Computed values

Formula  System  Method  Remark  Result
amorphous In2O3  O atom (bonded to 3 In; 3.85 Å from the defect) at an O vacancy holding one H (charge +1; as H on metal; the missing O was bonded to 3 In; nearest metals In at 1.9 Å, In at 2.0 Å, In at 2.9 Å, In at 3.6 Å and In at 3.7 Å)  LAK on r2SCAN geometries  such values missed their lab check; a learned potential made the glass  nuclear quadrupole coupling constant C_Q of ¹⁷O 4.43 MHz
SiO<sub>2</sub> on Si<sub>0.75</sub>Ge<sub>0.25</sub>(001) pseudomorphic to Si  Si dangling bond (backed by two Si and one Ge, a model of the Pb1 centre) near the interface, 1.0 Å into the Si0.75Ge0.25 from interface 1, total charge 0, reaction: Si-H → bare Si + H in a nearby bond  HISS  one path at one site in one model; the same calculation in HSE06 missed its lab check  E<sub>a</sub> (forward) 2.94 eV; E<sub>a</sub>,rev 0.74 eV; energy difference between final and initial states, E<sub>f</sub> − E<sub>i</sub> 2.20 eV
nickel cluster containing 4 atoms, supported on rhodium(111)  lowest-energy geometry found, no chemical reaction with the support  DFT-PBEsol  the same calculation in r2SCAN+rVV10 missed its lab check  per-atom dissociation energy of the supported cluster into isolated adatoms 0.44 eV; binding energy of one atom to the rest of the adsorbed cluster, relative to an isolated adatom (positive if bound) 0.65 eV; formation energy per atom with respect to bulk metal 0.73 eV; binding energy per atom relative to free atoms (positive = bound) 4.73 eV; energy to split into supported clusters of 2 and 2 atoms 1.05 eV
an O vacancy in a stack of monoclinic HfO2(010) between TiN(001) electrodes with 3.7 more O per nm²  6.7 Å from the electrode's outer plane at interface 2, in the monoclinic HfO2, at a site bonded to 3 Hf, 9.4×10¹³ per cm²  DFT-HSE06  one site in one model; the charge is unsure  charge state at the electrode Fermi level 2 e
W in place of one Ti atom 4.2 Å below the TiN(100) surface  -  rev-vdW-DF2  this method missed its lab check on pure metals  E<sub>f</sub>(W_Ti) with respect to solid W and Ti 3.56 eV
gas-phase reaction Cu(nacnac)(OH2) → Cu(nacnac) + H2O  nacnac: N,N'-dimethyl-2,4-pentanediiminato  a collision-limit estimate on ωB97M-V//PBE0-D3(BJ)  not checked against measurements  maximum possible log10 k∞ at 200 °C, k∞ in s⁻¹ 12.6
monoclinic Ga<sub>2</sub>O<sub>3</sub>  Si<sub>Ga</sub>, tetrahedral Ga position, defect charge +1, defect conc. 1E20/cm³, carrier–phonon scattering omitted, directional avg.  PBEsol (partly with r2SCAN force constants) + T-matrix and Boltzmann transport  the same calculation in r2SCAN missed its lab check on dopants that give free carriers; the defect's scattering is probably a little low; probably a little high, from the phonon mesh  loss of lattice thermal conductivity (LTC) at 300 K 10 %; increase in inverse thermal conductivity at 300 K 6.6 m K/kW
TaO(OH)<sub>3</sub>(H<sub>2</sub>O)<sub>2</sub> + C<sub>5</sub>H<sub>8</sub>O<sub>2</sub> = Ta(C<sub>5</sub>H<sub>7</sub>O<sub>2</sub>)(OH)<sub>4</sub> + 2 H<sub>2</sub>O (aqueous)  ligand, in any protonation state: acetylacetonate  ωB97M-V/C-PCM//B3LYP-D4 with no outer waters  not checked against measurements, and ωB97M-V/SMD's mean absolute error on binding constants is 8.1 log units  logarithm of the equilibrium constant (log_10 K) at 25 °C 10.9
clean C54-TiSi<sub>2</sub>(001)  reaction Ru(tmm)(CO)3 → Ru(tmm)(CO)2* + CO* (Ru(tmm)(CO)3 = tricarbonyl(trimethylenemethane)ruthenium) at a full inhibitor layer of butanethiol (bound by BuSH → C4H9S* + H*; 5.1 per nm²), less one molecule per cell,, 10 Pa gas pressure, 1.57 nm² cell  transition-state theory on r2SCAN+rVV10  not checked against measurements; from a constrained structure, not a true saddle; the product can fall back, so it assumes a further step that takes 1 s; the slab has a lower form; with estimated vibrations  base-10 logarithm of the per-site net rate in s⁻¹ at 150 °C, assuming no competing reactions -19.4; base-10 logarithm of the per-site net rate in s⁻¹ at 250 °C, assuming no competing reactions -18.6; base-10 logarithm of the per-site net rate in s⁻¹ at 350 °C, assuming no competing reactions -18.0
gas-phase reaction Ru(dmpd)2 + Si(OH)4 → Ru(OSi(OH)3)(dmpd) + Hdmpd  second reactant: a molecular model of a silanol, in a model with no Si-H; surface modeled: silica; Hdmpd: 2,4-dimethyl-1,3-pentadiene, dmpd: 2,4-dimethylpentadienyl  ωB97X-D3(BJ)  -  distance between the newly bonded H and C atoms in the second product 1.10 angstrom; Mayer bond order between the newly bonded H and C atoms in the second product 0.96
methylated amorphous SiO2 (a model of SiOCH), with 2.8 Si-CH3 and 1.4 OH per nm²  reaction O-H* + SiPh(OMe)3 → O-SiPh(OMe)2* + MeOH (SiPh(OMe)3 = trimethoxy(phenyl)silane), 1.45 nm² cell, gas at 10 Pa  transition-state theory on rev-vdW-DF2//r2SCAN+rVV10  this method missed its lab check on sticking probabilities; one patch of a glass that a learned potential made; the slab may have a lower form  Arrhenius activation energy at 250 °C, relative to the adsorbed state 1.22 eV; log10 k<sub>fwd</sub> (k<sub>fwd</sub> in s⁻¹, adsorbed reactant) at 250 °C -0.4; log10 of the backward rate constant (s⁻¹) at 250 °C -0.4; log10 of the reaction probability at 250 °C -11.0
gas-phase reaction Ni(CO)3(thf) → Ni(CO)3 + THF  thf: tetrahydrofuran  CCSD(T)//PBE0-D3(BJ)  -  BDE at 298 K 54.8 kJ/mol